Calculated properties

| Compound | Symmetry | System | Theory | Remark | Substitution energy [eV] |
|---|---|---|---|---|---|
| CsLiHgSe₂ | Cmme | Cu incorporated on the Hg sublattice (Cu_Hg), 1 in 6 | LDA | doubtful: it includes the strain energy of another functional's geometry | 1.34 |
| Y₃ZnAl₂ | P4/mmm | Si incorporated on the Al sublattice (Si_Al), 1 in 8 | HSE06 | doubtful: it includes the strain energy of another functional's geometry | -0.03 |
| keatite (SiO2) | P43212 | Al substituting for Si (site 1 of 2), 1 in 12 | SevenNet-l3i5 (machine-learned potential) | - | 1.95 |
| Mg₃In₂Ge₃N₈ | P4̄ | Zn incorporated on the Mg sublattice (Zn_Mg) (site 1 of 2), 1 in 6 | PET-OMat-S (machine-learned potential) | - | 1.47 |
| SnSiGe2 | P3m1 | Bi substituting for Ge (site 2 of 8), 1 in 24 | HSE06 | doubtful: it includes the strain energy of another functional's geometry | 1.18 |
| Mg₄IrZn | I4/mcm | Co incorporated on the Ir sublattice (Co_Ir), 1 in 8 | LDA | doubtful: it includes the strain energy of another functional's geometry | 1.42 |
| Au₅Ag | P4/mmm | Mg incorporated on the Ag sublattice (Mg_Ag), 1 in 4 | PBEsol | - | -1.29 |
| Pb₃S₂Se | C2/c | Sb incorporated on the Se sublattice (Sb_Se), 1 in 6 | r²SCAN | doubtful | 1.95 |